Computed values

Sr2AsCl (space group R-3m) was studied in DFT (PBEsol), where its bulk modulus equals 31 GPa.